Formula; Symmetry; System; Theory; Remark; Displacement threshold energy E_d for creating a stable defect of any kind [eV]; Threshold displacement energy for Frenkel pair formation (not necessarily involving the struck atom) [eV]
SiC; P63mc, #186; Si recoil, 4H polytype, on one of the polytype's inequivalent sites, bonded to 4 C, 192-atom cell at 0 K, kicked about 3° off [11-20], 37° from pointing at a bonded neighbour, on a line that passes 0.2 Å from the Si atom 3.1 Å ahead; r2SCAN molecular dynamics; not checked against measurements; 53.8; 53.8